Simulation summary

r²SCAN run on Ba2RhTaO6 [Fm-3m] finished: net magnetization = 0.00 μ_B/atom
r2SCAN+rVV10 run on CsSeS [P21/c] finished: net magnetization = 0.00 μ_B/atom
HSE06+D3 run on copper(II) chloride (CuCl2) [Cmc21] finished: net magnetization = 0.00 μ_B/atom
r2SCAN+rVV10 run on TaHS2 [P63/mmc] finished: net magnetization = 0.00 μ_B/atom
r²SCAN run on BiSb3O6 [Pnma] finished: net magnetization = 0.00 μ_B/atom
r2SCAN+U run on CaFe2O4 [Cmcm] finished: net magnetization = 0.00 μ_B/atom
r2SCAN+rVV10 run on TiNb3S6 [Pmma] (remark: the magnetic order is undecided) finished: net magnetization = 0.10 μ_B/atom
r2SCAN+rVV10 run on thallium(III) phosphate (TlPO4) [I41/amd] finished: net magnetization = 0.00 μ_B/atom
r2SCAN+rVV10 run on Sn2GeS3 [Pnma] finished: net magnetization = 0.00 μ_B/atom
r²SCAN run on TbRu2Si2 [I4/mmm] (remark: 4f moments left out) finished: net magnetization = 0.00 μ_B/atom
r2SCAN+rVV10 run on La4Rh2Au [I-42d] finished: net magnetization = 0.00 μ_B/atom
r2SCAN+rVV10 run on Bi2Hf5N4 [P-3m1] finished: net magnetization = 0.00 μ_B/atom
r2SCAN+rVV10 run on ordered Bi2Te0.5Se2.5 [P2/m] finished: net magnetization = 0.00 μ_B/atom
r2SCAN+rVV10 run on InTe2 [P-3m1] finished: net magnetization = 0.00 μ_B/atom
r²SCAN run on magnesium sulfide (MgS) [P4] finished: net magnetization = 0.00 μ_B/atom
r²SCAN run on A15 Zr3Sn finished: net magnetization = 0.25 μ_B/atom
HSE06+D3 run on PbHg2S2O6F8 [P-3] finished: net magnetization = 0.00 μ_B/atom
r2SCAN+rVV10 run on SrSn2Bi [Cmcm] finished: net magnetization = 0.00 μ_B/atom
r²SCAN run on FePtGa2 [P21] finished: net magnetization = 0.57 μ_B/atom
r²SCAN run on Pd2B [Pnnm] finished: net magnetization = 0.00 μ_B/atom
r2SCAN+rVV10 run on Cs3Li2CuTe3 [Cmme] finished: net magnetization = 0.00 μ_B/atom
r²SCAN run on VCoP [P-62m] finished: net magnetization = 0.00 μ_B/atom
r²SCAN run on Ni2TlP2 [I4/mmm] finished: net magnetization = 0.00 μ_B/atom
r2SCAN+rVV10 run on Ca2BiI [C2/c] finished: net magnetization = 0.00 μ_B/atom
r²SCAN run on ScGe5Nb18S36 [P321] finished: net magnetization = 0.00 μ_B/atom
optB86b-vdW run on hafnium ditelluride (HfTe2) [P-3m1] finished: net magnetization = 0.00 μ_B/atom
r²SCAN run on NaMnTe2 [P-3m1] (remark: the magnetic order is undecided) finished: net magnetization = 1.00 μ_B/atom
PBEsol run on Hf3Sn2B4 [P-6m2] finished: net magnetization = 0.00 μ_B/atom
r²SCAN run on AlTi36N40 [P4] finished: net magnetization = 0.00 μ_B/atom
r²SCAN run on perovskite lanthanum titanium trioxide [Pnma] finished: net magnetization = 0.00 μ_B/atom [lab value: LaTiO3 (phase not stated): saturation moment per atom = 0.0014 μB (4.2 K, weak ferromagnet)]
PBEsol run on PdPt3Bi4 [P-3m1] finished: net magnetization = 0.00 μ_B/atom
r2SCAN+rVV10 run on BiInTe2 [Fd-3m] finished: net magnetization = 0.00 μ_B/atom